## Co$_{3}$Pd (P6$_{3}$/mmc, no. 194), isolated Ba solute atom
r²SCAN results
solution energy of Ba: 4.61 eV
E$_{sol}$(Ba) at the solubility limit: 6.60 eV
change in crystal volume on incorporating a single barium impurity: 20.3 Å3